DFT results

MnBiSe2I in C2/m, monoclinic (at a temperature of 300 K) was studied in r2SCAN+rVV10, where its median v_g (heat carriers, highest-κ direction) equals 1.1 km s⁻¹ and its median lifetime of heat-carrying phonons along the direction of highest thermal conductivity equals 6.9 ps.